DFT results

At the r²SCAN+rVV10 level, Cs2AuPS4 (Pbcm) shows a bulk modulus K of 18 GPa.

At the r²SCAN+U level, Ac<sub>2</sub>K<sub>3</sub>O<sub>6</sub>Pu (C2/m) shows a theoretical minimum direct band gap of 1.58 eV and a theoretical fundamental gap including spin–orbit effects of 1.31 eV.